Calculated properties

PET-OMat-S (machine-learned potential) gives Ta4CoSi (No. 97) (uniaxial strain ∥ [110]: -0.8%) a wavenumber of the lowest-lying optical phonon at the Brillouin zone centre (negative if imaginary) of 73.85 cm⁻¹.